First-principles data

Q: What does mBJ give for Ge1 Pb1 S4 Se1 Sn4 Te1 [Cm, No. 8]?
A: The theoretical band gap is 1.1 eV.

Task: estimate the r²SCAN result for a (100)-cut slab of Ge1 O1 Sc1 (about 7 Å thick, orientation given in the ordered crystal's axes, with lutetium in place of the outermost scandium).
Answer: theoretical band gap 0.0 eV

Q: What does HSE06 give for a (1 1 0)-oriented surface of ordered Ge0.4Si0.6 [C2/c, No. 15] (14.0 Å slab, dangling bonds saturated with H)?
A: The theoretical band gap is 1.6 eV.

Task: estimate the LDA result for the (100) surface of YGe3 [Cmcm] (10.0 Å film).
Answer: theoretical band gap 0.0 eV